Crystal; Case; Theory; Remark; Energy relative to the polar Pca21 film [meV per formula unit]
monoclinic (P21/c) HfO2 with In on 6.25% of the cation sites and compensating vacancies on 1.56% of the O sites; clamped to the polar phase's (001) plane at +2% biaxial strain, in its own lowest orientation, one quasi-random Hf30In2O63 cell; r2SCAN; not checked against measurements; -92.3
P21/c HfO2 with 6.25% of the cations replaced by Sc, charge-balanced by O vacancies at 1.56% site concentration; in-plane cell vectors of the polar phase's (111) plane scaled by +1% biaxial strain, own orientation of lowest energy, one special quasi-random Hf30Sc2O63 cell; HSE06 on r2SCAN+rVV10 geometries; not checked against measurements; 40.6